First-principles data

compound  space group  system  method  remark  result
w-aluminium nitride  -  C_Al, spin-polarized, total moment 0 μB at charge state -1 and 1 μB at charge state -2, not the lowest-energy structure but a metastable one at charge state -1  HSE06  it has rearranged away from the named sites; one charge is never the lowest (negative U)  (−2/−1) charge transition level above the VBM 5.12 eV; (−2/−1) charge transition level below the CBM 0.47 eV
zinc-blende GaAs  F-43m  interstitial Pt, in its lowest form at each charge  HSE06  -  (0/+1) charge transition level above the VBM 0.23 eV; d(ET − EV)/dp, +1/0 level -24 meV/GPa; d(EC − ET)/dp, +1/0 level 141 meV/GPa
4H-carborundum  P6₃mc, hexagonal  nearest-neighbor Va_Si–Oᵢ pair, Si(h) site, total magnetization 0 μ_B (q = 0) and 1 μ_B (q = -1)  DD-r2SCAN  the same atoms are lower as another defect; the spin is unsure; may be a broken-symmetry spin state  acceptor ionization energy (−1/0) 2.22 eV; (−1/0) charge transition level below the CBM 1.28 eV
rhombohedral BaTiO3  R3m  S on O's site  HSE06  the host's gap is unsure  (+2/+4) charge transition level above the VBM 1.49 eV; (+2/+4) charge transition level below the CBM 2.67 eV; (0/+2) charge transition level above the VBM 1.60 eV; (0/+2) charge transition level below the CBM 2.56 eV